First-principles data

When the $\mathrm{C_{N}}$–$\mathrm{Ge_{Al}}$ complex in wurtzite AlN (space group #186) (charge state +1, Cs symmetry) is calculated with DFT (r2SCAN), the d(C–Ge) at the defect is 1.886 angstrom and the total spin magnetic moment is 1 μ_B.
When C on O's site next to Ge on Ga's site in β-Ga2O3 (space group C2/m) (charge -1, at a 4-fold site of O and a 4-fold site of Ga, Cs symmetry) is calculated with HSE06 at r2SCAN's lattice, the d(C–Ge) at the defect is 1.817 angstrom.